First-principles data

hexagonal barium hexaferrite (P63mc) by r2SCAN, at 0 K, by one route -> spontaneous polarisation 2.6 μC/cm²